Q: What does DFT (LDA) give for CsBr2F (P4/mmm)?
A: The mean atomic volume is 30.4 A^3/atom.

Q: What does DFT (r2SCAN) give for Cu2 Mo1 O5 (C2/m)?
A: The lattice parameter along the a axis is 9.531 Å, the lattice constant b is 6.471 Å, the lattice parameter c is 8.027 Å, the crystal density is 4.731 g/cm³, the average nearest-neighbor distance ⟨d_NN⟩ is 1.828 Å and the conventional unit cell angle β is 120.8 degrees.

Q: What does DFT (PBEsol) give for Y_Sc in Bi1 Sb1 Sc2 (P6_3/mmc) (1 out of 16)?
A: The substitutional energy is -0.25 eV.

Task: estimate the WC result for C2 Sc2 V1 (C2/c).
Answer: density of states N(E) averaged over approximately E_F ± 0.2 eV 0.564 states/eV per atom

Task: estimate the PET-OMat-S (machine-learned potential) result for Ni3 Si4 Ti2 (Cmce).
Answer: mean atomic volume 12.7 A^3/atom

Task: estimate the DFT (r2SCAN) result for Cl2 H1 Na1 (Pnnm).
Answer: mean atomic volume 20.5 A^3/atom

Task: estimate the DFT (PBEsol) result for the (100) surface plane of H4 Pd1 Rb2 (P4_2/mnm) (11.6 Å thick layer).
Answer: surface formation energy 0.20 J m-2

Q: What does optB88-vdW give for a sheet of Ag2HfCl6 (P-31m) (4 layers) (remark: doubtful: the cell may not be fully relaxed)?
A: The EA is 4.60 eV.

Task: estimate the DFT (r2SCAN) result for Si_As (next to 1 As and 3 Pd) in As8 Ir1 Pd3 (R-3) (1 out of 16).
Answer: substitutional energy 0.54 eV

Q: What does MS-PBEl give for Cl_O in a sheet of I2 O2 Sr2 Zn1 (1 out of 8) (remark: doubtful)?
A: The vacuum work function is 3.07 eV.

Task: estimate the DFT (r2SCAN) result for Zn_In (site 1 of 7) in As3 In7 P4 (R3m) (1 out of 21).
Answer: calculated widest gap in the density of states around E_F 0.392 eV and calculated electronic gap between occupied and empty levels 0.000 eV

Task: estimate the MACE-MPA-0 (machine-learned potential) result for In3 Sr4 Zn1 (P4/mmm) (remark: without LO-TO splitting).
Answer: highest phonon wavenumber at q = 0 (without LO–TO splitting) 107 1/cm

Q: What does r2SCAN+rVV10 give for the (11-20) surface plane of lead metastannate (R-3) (10.9 Å thick layer)?
A: The IP is 6.43 eV.

Task: estimate the DFT (r2SCAN) result for the (110) surface plane of Mo1 Nb2 W2 (Fmm2) (7.8 Å thick layer).
Answer: surface formation energy 3.20 J m-2

Task: estimate the DFT (PBEsol) result for Cu2 Ge1 S1 Se2 (Cmc2_1).
Answer: formation energy -0.25 eV/atom

Task: estimate the DFT (PBEsol) result for Cd_Cu in delafossite LaCuO2 (R-3m) (with 25% cadmium).
Answer: calculated widest gap in the density of states around E_F 1.413 eV and calculated electronic gap between occupied and empty levels 0.000 eV

Task: estimate the hybrid DFT (HSE06) result for Sc1 Se2 (C2/m).
Answer: minimum distance between any two atoms 2.367 Å

Task: estimate the HSEsol result for Cu1 Pt1 Sc1 (I4mm).
Answer: calculated bandgap energy 0.00 eV

Q: What does hybrid DFT (HSE06) give for Nb3 Sc1 Ta5 (Imm2)?
A: The mean atomic volume is 18.6 A^3/atom.

Task: estimate the HISS result for Ag substituting for Nb (site 3 of 3) in 4H-NbSe2 (P-6m2) (1 in 12).
Answer: density of states N(E) averaged over approximately E_F ± 0.4 eV 0.570 states/eV per atom

Q: What does vdW-DF-cx give for the (110) surface plane of Hf1 Te4 (P4/mcc) (18.4 Å thick layer)?
A: The vacuum work function is 4.55 eV.

Q: What does r2SCAN+D3(BJ) give for Ag_Sr in Ca2 N4 Sr1 W1 (Pmn2_1) (1 out of 4)?
A: The calculated widest gap in the density of states around E_F is 2.492 eV and the calculated electronic gap between occupied and empty levels is 0.236 eV.

Task: estimate the DFT (r2SCAN) result for Al2 Ga2 Pd2 Sc3 (Pm).
Answer: density of states N(E) averaged over approximately E_F ± 0.4 eV 0.536 states/eV per atom

Q: What does DFT (r2SCAN) give for Ca4H6BrCl (C2/m)?
A: The crystal density is 2.678 g/cm³, the average nearest-neighbor distance ⟨d_NN⟩ is 2.409 Å, the lattice parameter along the a axis is 15.02 Å, the lattice constant b is 3.870 Å, the lattice parameter c is 6.717 Å and the conventional unit cell angle β is 116.5 degrees.

Task: estimate the DFT (r2SCAN) result for Se_Sb (site 2 of 3) in As2 In5 Sb3 (Cm) (1 out of 9).
Answer: lattice parameter along the a axis 14.92 Å, lattice constant b 4.523 Å, lattice parameter c 11.02 Å, mean dopant–neighbour distance over the 4 closest atoms 2.795 Å and relative change in volume per atom -0.319 %

Task: estimate the AM05 result for a neutral Cr vacancy in WCr2 (Fd-3m) (24-atom cell, Cr-rich) (remark: doubtful: it includes the strain energy of another functional's geometry).
Answer: formation energy E_f 2.06 eV

Task: estimate the r2SCAN+D3(BJ) result for the (010) surface of Cd2Hg2STe3 (Cm) (6.7 Å film) (remark: doubtful: it includes the strain energy of another functional's geometry).
Answer: surface formation energy 0.33 J m-2

Task: estimate the DFT (r2SCAN) result for Ag1 S2 Se1 Y4 (P2/m).
Answer: lattice parameter along the a axis 6.958 Å, lattice constant b 3.963 Å and lattice parameter c 7.050 Å

Q: What does DFT (r2SCAN) give for Ni7 Ti6 (R-3m)?
A: The density of states N(E) averaged over approximately E_F ± 0.4 eV is 1.022 states/eV per atom.

Task: estimate the DFT (r2SCAN) result for Co1 Mo2 W2 (P1).
Answer: lattice parameter along the a axis 3.133 Å, lattice constant b 5.145 Å, lattice parameter c 5.145 Å, crystal density 13.64 g/cm³, average nearest-neighbor distance ⟨d_NN⟩ 2.658 Å and mean Co–neighbor distance (14 nearest neighbors) 2.867 Å

Q: What does DFT (r2SCAN) give for the (100) surface of Ga5NAs4 (Imm2) (7.7 Å film)?
A: The IP is 5.46 eV.

Task: estimate the DFT (LDA) result for a sheet of MnPd2O6 (P-31m) (1 layer) (remark: doubtful: it includes the strain energy of another functional's geometry).
Answer: formation energy -1.04 eV/atom